Simulation summary

Formula; Space group; System; Functional; Remark; Generalised configuration coordinate offset ΔQ between the +2 and +1 charge states [amu^½ Å]; Largest shift in atomic position between the relaxed +2 and +1 charge states [Å]
monoclinic HfO2; P21/c; interstitial Au, net spin 1 μB at charge +2 and 0 μB at charge +1; r2SCAN; one charge is never the lowest (negative U); 13.56; 0.89